A Zn atom (bonded to 4 O; 3.73 Å from the defect) at an O vacancy (charge 0; the missing O was bonded to 2 In, 1 Ga and 1 Zn; nearest metals Zn at 1.7 Å, Ga at 1.7 Å, In at 2.6 Å, In at 3.0 Å and In at 3.7 Å) in amorphous oxide with a metal composition of In:Ga:Zn = 3:2:1 was studied in LAK on r2SCAN geometries (remark: such values missed their lab check; a learned potential made the glass), where its QCC C_Q for Zn-67 equals 35.7 MHz.

A Ga atom (bonded to 5 O; to 4 O without the defect; 3.07 Å from the defect) at an O vacancy holding one H (charge +1; as H on metal; the missing O was bonded to 2 Ga and 1 Zn; nearest metals Ga at 1.8 Å, Zn at 2.0 Å, Ga at 2.5 Å, Zn at 3.1 Å and Ga at 3.3 Å) in Ga-Zn-O in the amorphous phase (Ga:Zn at. ratio 2:1) was studied in r2SCAN (remark: such values missed their lab check; a learned potential made the glass), where its ⁷¹Ga NMR quadrupolar coupling parameter C_Q equals 13.7 MHz and its quadrupolar asymmetry parameter η<sub>Q</sub> equals 0.69.

Within r2SCAN+rVV10, initially bare β-Si3N4(10-10), after adsorbing 6.8 HCl per nm² (1.32 nm² cell) (remark: a rebuilt layer, which a real surface needn't reach) is found to have a mean net atomic charge (Bader) before modification, surface Si that gains 1 added Cl neighbors of 3.12 e, a mean Bader charge of surface Si bonded to 1 added Cl, after modification of 3.18 e, a mean Si–N back-bond length before modification, for back bonds that stay intact, surface Si bonded to 1 of the added Cl of 1.661 Å and a mean Si–N back-bond length after modification, intact back bonds of surface Si bonded to 1 added Cl of 1.715 Å.

tetragonal (P42/nmc) HfO2 with Nd on 18.8% of the cation sites and compensating vacancies on 4.69% of the O sites (stress-free, one quasi-random Hf26Nd6O61 cell) was studied in HSE06 on r2SCAN+rVV10 geometries (remark: not checked against measurements; the tetragonal cell is distorted, and is tetragonal only on average; nearer to cubic than to tetragonal; 4f levels left out), where its computed bandgap energy (counting any defect levels) equals 5.6 eV.

The etch step (*Ge)GeF3 + HF(g) + H2O(g) → *GeH + GeF4(g) + H2O(g) (HF breaking the last Ge-Ge back bond, with H2O as the proton's relay; once the site has reacted with 2 HF) on Ge(100)-(2×1):H with one H per dimer atom (in-plane cell area of 1.28 nm²) was studied in RPBE//r2SCAN+rVV10 (remark: not checked against measurements; may include the relief of strain in an etched pit), where its energy of the separated products relative to the separated reactants equals -0.04 eV, its energy of reaction from infinitely separated reactants to surface-bound products prior to desorption equals 0.96 eV and its energy change on desorption of both gaseous product molecules equals -1.00 eV.

Within r2SCAN+rVV10, a C atom (bonded to H, C and 2 Co, and to Ir of the surface) of intact adsorbed dicobalt hexacarbonyl tert-butylacetylene on Ir(111), with a quarter layer of O in fcc hollows (2×2) (coverage 0.98 per nm²) (remark: at best metastable, as a reacted form is lower) is found to have a bond length d(C-H) of 1.23 Å, a C–C bond length of 1.38 Å, a shortest C-Co bond distance of 2.04 Å, a largest bond length d(C–Co) of 2.13 Å, a C–Ir(surf) bond length of 2.07 Å and a height z (z = 0 at the top heavy atom of the adsorbate-free surface) of 1.1 Å.

Within r2SCAN, a Ga atom (bonded to 4 O; 3.03 Å from the defect) at interstitial H (charge -1; as a hydroxyl; nearest metals Ga at 2.4 Å, In at 2.5 Å, In at 2.6 Å, In at 2.8 Å and Ga at 3.0 Å) in amorphous InGaZnO4 of low density (4.75 g/cm³) (remark: not checked against measurements; a learned potential made the glass; it may ionize in a larger cell; metals trap two of the electrons, and in HSE06 such forms are almost never as stable as charge +1; without the cell's charged background, about 0.2 eV higher per unit of positive charge; with the core hole its sign may differ) is found to have a ΔE<sub>B</sub>(Ga 1s, initial state) with respect to the pristine-film Ga average of 0.02 eV and a Ga 1s binding energy shift without final-state effects, relative to the same atom in the absence of the defect of -0.09 eV.

Within r2SCAN+rVV10//rev-vdW-DF2, the reaction Si3H8* → SiH3SiHSiH3* + H* on Si-terminated tetragonal MoSi2(112) (remark: the same calculation in rev-vdW-DF2 missed its lab check) is found to have an E<sub>a</sub> from the adsorbed reactant of 0.33 eV and an E<sub>TS</sub> relative to the gas-phase reactant of -0.19 eV.

Within transition-state theory on r2SCAN+rVV10, the reaction Si-H* + MoCl5 → Si-Cl* + MoHCl4 (ligand's swap with surface hydrogen) on Si(100)-(2×1):H, one H per surface dimer atom (surface supercell of 1.18 nm²) (remark: not checked against measurements) is found to have a log10 of the rate constant in s⁻¹ from the adsorbed state at 300 °C of 6.1 and a log10 of the rate constant in s⁻¹ from the adsorbed state at 400 °C of 7.0.

Within r2SCAN on HSE06 geometries, a nitrogen–vacancy defect pair (N<sub>O</sub>–V<sub>O</sub>) in α-Al<sub>2</sub>O<sub>3</sub> (charge 0, spin 1/2, about C1 symmetry, nucleus: O with 4 Al at 1.85 to 1.97 Å, 3.26 Å from the atom with the most spin) is found to have a nuclear quadrupole coupling constant of ¹⁷O of 2.14 MHz and a Voronoi spin population of the atom of 0.022 electrons.

Within rev-vdW-DF2, CH<sub>3</sub>C/t-WSi<sub>2</sub>(112), Si-terminated surface (A = 1.24 nm²) (remark: not checked against measurements; the surface itself rearranges) is found to have an adlayer formation energy per adsorbate at 5.6/nm², with gaseous CH<sub>4</sub> and H<sub>2</sub> as reference states of 1.64 eV, an adlayer formation energy per adsorbate at 6.4/nm², with gaseous CH<sub>4</sub> and H<sub>2</sub> as reference states of 1.70 eV, an adlayer formation energy per adsorbate at 8.0/nm², with gaseous CH<sub>4</sub> and H<sub>2</sub> as reference states of 1.86 eV and an adlayer formation energy per adsorbate at 8.8/nm², with gaseous CH<sub>4</sub> and H<sub>2</sub> as reference states of 2.02 eV.

Within B2GP-PLYP-D3(BJ)//ωB97X-D3(BJ), the gas-phase dissociative electron attachment e⁻ + ZrCl4(OMe2) → ZrCl3(OMe2)⁻ + Cl (remark: not checked against measurements; a ground state's spin is unsure) is found to have a thermochemical reaction threshold ΔE(0 K) of 4.09 eV.

Within HSE06, an O vacancy with added H near the interface of amorphous SiO2 on amorphous InGaZnO4 (6.4 Å into the amorphous InGaZnO4 from interface 1) (remark: one site in one model; a nearby site is lower; a lower state of another sort isn't counted; a lower structure may be missing; the passivant doesn't stay bonded at the defect; includes a wider rearrangement of the stack; an unsure charge correction; not checked against measurements) is found to have a H binding energy with E<sub>F</sub> at the valence band edge of a-InGaZnO<sub>4</sub> (free-atom reference, positive = bound) of 6.33 eV, an energy required to remove the H atom to a free atom, with the Fermi level at midgap of amorphous InGaZnO<sub>4</sub> of 5.01 eV and a binding energy E<sub>b</sub> referenced to an isolated H atom, positive for a bound state, for the Fermi level at the conduction band minimum of amorphous InGaZnO<sub>4</sub> of 3.70 eV.

Within ωB97M-V/SMD//B3LYP-D4 with 12 explicit outer waters, aqueous [Hf(C2H5NO2)(OH)2(H2O)3]²⁺ (pentagonal bipyramidal, singlet, ligand bound by 2 carboxyl O, protonated at amine N; ligand, in any protonation state: glycinate) is found to have a total IAO charge on the outer water molecules of 0.52 e.

C<sub>2</sub>H<sub>2</sub> on an otherwise clean Ru(0001) surface (not dissociated, surface concentration 0.99E14 cm-2) was studied in RPBE (remark: the same calculation in r2SCAN+rVV10 missed its lab check), where its adsorption energy, defined as E(adsorbate/surface) − E(surface) − E(free adsorbate) equals -2.46 eV.

A ruthenium interstitial defect (Ru<sub>i</sub>) in α-BeO was studied in HSE06 (remark: a lower state may be missing; less sure for a partly filled d or f shell; the host's gap may be too narrow; this method missed its lab check), where its transition level ε(3+/2+) measured from the VBM equals 1.61 eV, its transition level ε(3+/2+) measured down from the CBM equals 7.96 eV, its transition level ε(2+/+) measured from the VBM equals 5.22 eV, its transition level ε(2+/+) measured down from the CBM equals 4.34 eV, its transition level ε(+/0) measured from the VBM equals 5.85 eV and its transition level ε(+/0) measured down from the CBM equals 3.72 eV.

Within RPBE//rev-vdW-DF2, the surface reaction RuO(OH)_ads + H_ads → RuO_ads + H<sub>2</sub>O_ads on Ru/Si-terminated CsCl-structure RuSi(110) (remark: the saddle is only one stage's, and another may be higher; the barrier may be too low, as DFT didn't follow the whole path; DFT didn't follow the whole path) is found to have an activation barrier with respect to the separately adsorbed reactants of 1.18 eV.

HfCl4 adsorbed on a full inhibitor layer of (dimethylamino)trimethylsilane (bound by SiMe3(NMe2) + H* → SiC3H9* + C2H7N; 2.7 per nm²) on amorphous MoO<sub>3</sub>, OH coverage 4.1 nm⁻² (native MoOx model) (supercell area of 1.46 nm²) was studied in transition-state theory on rev-vdW-DF2//r2SCAN+rVV10 (remark: not checked against measurements; one patch of a glass that a learned potential made; with estimated vibrations), where its Arrhenius desorption activation energy of the intact molecule at 250 °C equals 0.76 eV, its 150 °C rate constant for desorption as the intact molecule, as log10(k/s⁻¹) equals 8.8, its 250 °C rate constant for desorption as the intact molecule, as log10(k/s⁻¹) equals 10.5 and its 350 °C rate constant for desorption as the intact molecule, as log10(k/s⁻¹) equals 11.7.

Within HSE06 on r2SCAN geometries, an In atom (neighbours O at 2.14, 2.16, 2.19 and 2.20 Å; H at 1.95 Å; nearest metal Zn at 2.86 Å; 1.84 Å from the defect) with the most spin in its sphere at an O vacancy holding one H (charge 0; as H on metal; the missing O was bonded to 3 In and 1 Zn; nearest metals In at 1.8 Å, Zn at 2.1 Å, In at 2.2 Å, In at 2.4 Å and Ga at 3.3 Å) in amorphous oxide with a metal composition of In:Ga:Zn = 2:1:1 (remark: not checked against measurements; a learned potential made the glass; it may ionize in a larger cell; this method's Ga and In couplings were 30 to 70% too small in two measured radicals; the isotropic part lacks core polarization; this form is never the stable one in HSE06) is found to have a Fermi contact term for ¹¹⁵In of 1705 MHz, a smallest-magnitude principal value of the ¹¹⁵In hyperfine tensor of 1624 MHz, a second-strongest principal hyperfine coupling to the indium-115 nucleus of 1629 MHz and a largest-magnitude principal value of the ¹¹⁵In hyperfine tensor of 1861 MHz.

The reaction HfCl4 → HfCl3* + Cl* at a full inhibitor layer of acetylacetone (enol) (bound by Hacac → C5H7O2* + ½ H2; 2.7 per nm²) on bare Cu(111) slab (A = 1.48 nm², P = 10 Pa) was studied in transition-state theory on rev-vdW-DF2//r2SCAN+rVV10 (remark: not checked against measurements; the inhibitors move aside, over an unknown barrier; with estimated vibrations), where its activation energy of the reaction from the adsorbed state, from the local Arrhenius slope at 250 °C equals 0.26 eV, its log10 of the surface reaction rate constant relative to the adsorbed state, k in s⁻¹, T = 250 °C equals 10.6, its decadic logarithm of the reverse reaction rate constant, k in s⁻¹, at 250 °C equals 5.0 and its log10 of the reactive sticking probability at 250 °C equals 0.0.

Within HSE06 ΔSCF on r2SCAN+rVV10 geometries, an N atom (in C4H12NSi; bonded to 2 C and Si, and to Ga of the surface) of reacted SiMe3(NMe2) (split into C4H12NSi (on Ga and N) and CH3 (on Ga)) on pristine GaN (10-10) facet (surface coverage 1.01 nm⁻²) (remark: not checked against measurements; other products may be lower) is found to have a binding-energy offset of the N 1s XPS peak from that of N bonded to 2 C and one Si in gas-phase N-(trimethylsilyl)dimethylamine of 1.12 eV.

A Zn atom (bonded to 5 O; to 4 O without the defect; 3.38 Å from the defect) at interstitial H (charge -1; as a hydroxyl; nearest metals Zn at 2.2 Å, Zn at 2.3 Å, In at 2.5 Å, Zn at 2.7 Å and Zn at 2.9 Å) in amorphous oxide with a metal composition of In:Ga:Zn = 1:1:4 was studied in HSE06 on r2SCAN geometries (remark: such values missed their lab check; a learned potential made the glass; metals trap two of the electrons, and in HSE06 such forms are almost never as stable as charge +1; includes a lasting rearrangement of the glass), where its QCC C_Q for Zn-67 equals -12.3 MHz.

Within B2GP-PLYP-D3(BJ)//ωB97X-D3(BJ), the gas-phase dissociative electron attachment e⁻ + RuH2Cl2 → RuH2Cl + Cl⁻ (remark: not checked against measurements; a species has a lower, rearranged form) is found to have a thermochemical reaction threshold ΔE(0 K) of 0.27 eV.

Within rev-vdW-DF2//r2SCAN+rVV10, initially bare wurtzite ZnO(10-10), after replacing 4.5 O per nm² by 2 F each (1.34 nm² cell) is found to have a modification-induced vacuum level shift, measured against the potential deep inside the slab of 1.22 eV.

Within r2SCAN+rVV10, tetragonal (P42/nmc) HfO2 with La on 6.25% of the cation sites and Mo on 3.12% of the cation sites (stress-free, one quasi-random Hf29La2MoO64 cell) (remark: the tetragonal cell is distorted, and is tetragonal only on average) is found to have an average Born effective charge of La of 4.28 e, an average Born effective charge of Hf of 5.27 e, an average Born effective charge of Mo of 6.30 e and an average Born effective charge of O of -2.62 e.

Within r2SCAN+rVV10, the reaction SiMe2(C2H4CF3)(NMe2) → C7H15F3NSi* + H* (by C-H scission; SiMe2(C2H4CF3)(NMe2) = (dimethylamino)dimethyl(3,3,3-trifluoropropyl)silane) on bare Mo(110) slab (supercell area of 1.12 nm²) (remark: not checked against measurements) is found to have an E(adsorbed products) − E(separated reactants) of -2.33 eV.

A Si atom (bonded to 1 F at 1.57 Å and 3 O at 1.60 to 1.62 Å; bonded to the added F; 3.7 Å into the amorphous SiO2 from the interface at the Si face (0001) of 4H-SiC) at an O dangling bond (backed by one Si) with F in place of the O (charge 0; 3.3 Å into the amorphous SiO2 from the interface at the Si face (0001) of 4H-SiC) in a stack of SiO<sub>2</sub> on the basal planes of 4H-SiC was studied in r2SCAN ΔSCF on HSE06 geometries (remark: atoms' shifts narrowly missed their lab check; one small model of the interface; the frozen core made Si's shifts 12% too large in test molecules), where its ΔE<sub>B</sub>(Si 2p) relative to the same atom in the defect-free system equals 0.73 eV.

Within CCSD(T)//ωB97X-D3(BJ), the gas-phase dissociative ionization e⁻ + GaF2(NH2) → GaF(NH2)⁺ + F + 2 e⁻ (remark: not checked against measurements) is found to have a thermochemical reaction threshold ΔE(0 K) of 13.38 eV.

Within ωB97M-V/C-PCM//B3LYP-D4, OH⁻-induced splitting of Ge(OH)<sub>3</sub>-OGe(OH)<sub>3</sub> (GeO<sub>2</sub> model cluster) at its Ge–O bond under aqueous conditions (associative attack at 1 molar etchant, with 3 more water molecules included explicitly) (remark: this method missed its lab check) is found to have a relative Gibbs energy of the pre-reactive complex (25 °C, separated reactants as zero) of -38.0 kJ/mol, an activation free energy ΔG‡ from the isolated reactants to TS1 at 25 °C (H transfer with formation of the Ge-O bond) of -18.8 kJ/mol, a Gibbs free energy change for forming the intermediate adduct from the separated reactants at 25 °C of -52.7 kJ/mol, a ΔG<sub>TS2</sub> relative to the free reactants (Ge-O breaking, T = 25 °C) of -11.9 kJ/mol and a relative free energy of the product complex (PC) at 25 °C, with the sum of the isolated reactants set to zero of -27.7 kJ/mol.

the gas-phase reaction Hf(CH3O)3Cp + Si(OH)2(OSiH3)2 → Hf(OSi(OH)(OSiH3)2)(CH3O)2Cp + CH3OH (second reactant: a molecular model of a geminal silanol; surface modeled: silica) was studied in ωB97X-D3(BJ), where its ΔS of reaction at 1 bar and 298 K equals -54.9 J/(mol K) and its ΔZPE of reaction equals 3.4 kJ/mol.

the chlorine–gold neutral-atom pair in isolation (lowest-energy state found, separate α and β spatial orbitals) was studied in scalar-relativistic Hartree-Fock (remark: unlike r2SCAN's), where its net number of unpaired electrons at 0.7 Å equals 2.

w-GaN:Yb with Yb at 4.17% of cation sites (σ = 0, monodomain, single SQS configuration, Ga<sub>46</sub>Yb<sub>2</sub>N<sub>48</sub>) was studied in PBEsol (remark: not checked against measurements), where its stress-form piezoelectric constant (e33) equals 0.84 C m⁻², its stress-form piezoelectric constant (e31) equals -0.44 C m⁻², its stress-form piezoelectric constant (e15) equals -0.30 C m⁻² and its piezoelectric stress constant e<sub>31</sub>,f of a clamped thin film equals -0.68 C m⁻².